DFT results

α-cristobalite SiO2(101) with 4.9 single silanols per nm², reaction O-WF4(OH)* + H2O → O-WF3(OH)2* + HF (co-reactant's ligand exchange; following O-H* + WF6 → O-WF5* + HF and then O-WF5* + H2O → O-WF4(OH)* + HF; the grafted W is bonded to one O of the surface), 1.63 nm² cell; r2SCAN+rVV10; length of the newly formed W–O bond in the product 1.96 angstrom
ZnInGaO4 (space group R3m), Pt on Ga's site, ordered model, charge -1, Pt relaxed off the site, no free-carrier scattering, averaged over directions; r2SCAN + T-matrix and Boltzmann transport (remark: this method missed its lab check on dopants that give free carriers; the defect's scattering is probably a little low; the real, disordered material conducts heat much less well); lattice thermal conductivity at 300 K for a defect concentration of 1 × 10¹⁷ cm⁻³ 24.0 W m⁻¹ K⁻¹; κL at 300 K with 1 × 10¹⁸ defects/cm³ 23.8 W m⁻¹ K⁻¹; lattice thermal conductivity at 300 K for a defect concentration of 1 × 10¹⁹ cm⁻³ 22.5 W m⁻¹ K⁻¹; lattice heat conductivity for 1 × 10²⁰ defects per cubic centimetre at 300 K 16.8 W m⁻¹ K⁻¹; 300 K lattice thermal conductivity at a defect density of 1E21 cm-3 8.58 W m⁻¹ K⁻¹
the reaction TaCp(NH)* → Ta(Cp)* + NH* on N-terminated ε-TaN(10-11); harmonic transition-state theory on rev-vdW-DF2 (remark: this method missed its lab check on barriers; no saddle was found on the path); log10 of the rate constant of the forward reaction in s⁻¹ at 200 °C 8.1; log10 of the rate constant of the forward reaction in s⁻¹ at 300 °C 9.1; log10 of the rate constant of the forward reaction in s⁻¹ at 400 °C 9.9; log10 of the reverse rate coefficient in s⁻¹ per surface site at 300 °C, for unit coverages of the reacting species 9.2
clean m-HfO2(-111), O atom (bonded to Mo) of intact adsorbed MoOCl4, adsorbed at an areal density of 0.76/nm²; r2SCAN ΔSCF on r2SCAN+rVV10 geometries (remark: its lab check passed, but had no case like this); O 1s XPS shift due to initial-state effects, measured from the substrate's own peak 1.83 eV
CH3OH* → CH2OH* + H* on Mo(321) precovered with 1.2 C6H6/nm², lateral cell area: 1.67 nm²; harmonic transition-state theory on optB88-vdW//rev-vdW-DF2 (remark: the same calculation in rev-vdW-DF2 missed its lab check on clean surfaces' barriers); log10 of the rate constant of the forward reaction in s⁻¹ at 200 °C 5.8; log10 of the rate constant of the forward reaction in s⁻¹ at 300 °C 6.9; log10 of the rate constant of the forward reaction in s⁻¹ at 400 °C 7.6; log10 of the reverse rate coefficient in s⁻¹ per surface site at 300 °C, for unit coverages of the reacting species 1.1
Ruddlesden-Popper Sr5Ti4O13 with 1 Zr for Ti in 2 formula units, stress-free, space group P1, the ideal Ruddlesden-Popper cell's axes a ≤ b; DFT (PBEsol) (remark: not checked against measurements; functionals disagree on whether it's polar; the cell is polar, so this may be a frozen ferroelectric's response; includes local shifts around the defects); polarization P from ionic displacements and formal charges 2.8 μC/cm2
Cr impurity in the Σ5 (001) twist GB of fcc Rh, solute coverage of one atom per 0.72 nm²; RPBE (remark: only its sign in r2SCAN was checked against measurements); solute-induced change in the work of separation per solute atom in the Rice-Wang model, lowest-energy site on either fracture surface (negative = embrittling) -0.14 eV
the fourth transition state in the aqueous cleavage of the Si-N bond of Si(NHSiH3)(NH2)2-NHSiH3 (a cluster model of silicon nitride) by HF2⁻ with NH4⁺, 3 further explicit waters, etchant at 1 mol/L, its parts already together, associative path; at this point: H transfer; ωB97M-V/SMD//B3LYP-D4; Wiberg bond index of the Si–N bond to the leaving group 0.53; IAO charge on the central Si atom 1.80 e; intrinsic atomic orbital (IAO) charge of the departing nitrogen -1.03 e
pristine NiAl (110) facet, Nb atom (bonded to 5 Cl, and to Ni of the surface) of intact adsorbed NbCl5, adsorbed at an areal density of 1.08/nm²; PBEsol ΔSCF on r2SCAN+rVV10 geometries (remark: its lab check passed, but had no case like this; its calibration, in a metal, may not carry over; about the mean of a spin-split line; less sure for a transition metal in a compound); BE(Nb 3d5/2) relative to the Fermi edge with single-line experimental calibration 204.11 eV
In_Ga-substituted α-Ga2O3 (R-3c) at an In fraction of 1.56% on the Ga site, 6.5×10²⁰ cm⁻³, neutral dopants on a regular lattice, r2SCAN cell of the dopant-free crystal, SOC off; r2SCAN meta-GGA (remark: the same calculation in HSE06 missed its lab check); calculated ΔEg on doping (host-like band edges) 0.004 eV
amorphous In-Zn mixed oxide with a molar In-to-Zn ratio of 5:1, O atom (neighbours Zn at 2.12 Å (which has 5 O), In at 2.13 Å (5 O), In at 2.14 Å (5 O), In at 2.21 Å (5 O); 2.67 Å from the defect) at interstitial H (charge -1; as H on metal; nearest metals In at 1.9 Å, In at 1.9 Å, In at 3.2 Å, In at 3.2 Å and In at 3.5 Å); r2SCAN meta-GGA (remark: not checked against measurements; a learned potential made the glass; usually not the lowest form at this charge; includes a lasting rearrangement of the glass; without the cell's charged background, about 0.2 eV higher per unit of positive charge; with the core hole its sign may differ); initial-state O 1s core-level shift (CLS) from the mean O binding energy in the defect-free film 0.02 eV; ΔEB(O 1s, initial state) with respect to the same site in the defect-free cell 0.46 eV
reaction AlH3(N(CH3)3)* → AlH3* + N(CH3)3* on Al-terminated γ-TiAl(110) precovered with 3.7 N(CH3)2 per nm², lateral cell area: 1.37 nm²; optB88-vdW//rev-vdW-DF2 (remark: the same calculation in rev-vdW-DF2 missed its lab check on clean surfaces' barriers; the barrier may be far too high, as the path may not begin at the reactant's lowest pose; the layer rearranges into a higher form than its reference, and a lower one may exist; the barrier may be far too high, as the top wasn't joined to the reactant; no saddle, as the path falls straight to the products); highest energy on the proposed pathway, relative to the vapor-phase reactant -0.81 eV
hexagonal La2O3 (space group P-3m1), carbon substitutional on oxygen (C_{O}), total magnetic moment 1 μB for q = -1 and 0 μB for q = -2; HISS + one-dimensional multiphonon theory with HSE06 coupling (remark: other routes probably dominate; depends on where the coupling is taken; such values missed their lab check badly, and real capture can be far faster); σn (direct multiphonon, 300 K, q = -1) 7.3e-22 cm²
SiH3(NiPr2) adsorbed on bare bixbyite In2O3(111), coverage 0.56 per nm², intact; ωB97M-V//r2SCAN+rVV10 (remark: not checked against measurements; at best metastable, as a reacted form is lower in r2SCAN+rVV10); adsorption energy (negative if bound) -1.23 eV
interstitial Fe in fluorinated silica glass (SiOF) containing 7% F, EF halfway between the valence and conduction band edges; HSE06 on r2SCAN geometries (remark: not checked against measurements; the glass is a bond-switching model); q of the most stable charge state 1 e
interstitial oxygen close to the interface between Al2O3 and Al0.25Ga0.75N(0001), 5.4 Å into the Al0.25Ga0.75N from interface 2, the N face, (000-1), of Al0.25Ga0.75N against Al2O3, bonded to 2 Al + 2 Ga at charge +2, bonded to 2 Al + 1 N at charge 0; HSE06 hybrid DFT (remark: one site in one model; the defect moves or rebonds away from this site; this method missed its lab check); isotropic HFCC (14N) of the atom with the largest spin population, charge state +2 14.2 MHz